Simulation summary

| crystal | method | remark | bond dissociation energy at 0 K [eV] |
|---|---|---|---|
| gas-phase dissociation MoCpCl(CO)2 → MoCp(CO)2 + Cl | ωB97M-V//ωB97X-D3(BJ) | not checked against measurements; a ground state's spin is unsure | 3.96 |
| the gas-phase dissociation MoCl2(OEt) → MoCl(OEt) + Cl | ωB97M-V//ωB97X-D3(BJ) | not checked against measurements | 4.24 |
| gas-phase dissociation TeEt2 → TeEt + C2H5 | PBE0-D3(BJ)//ωB97X-D3(BJ) | not checked against measurements | 2.10 |
| removal of SH from gaseous Sn(SH)2 to leave Sn(SH) | CCSD(T)//ωB97X-D3(BJ) | not checked against measurements | 3.08 |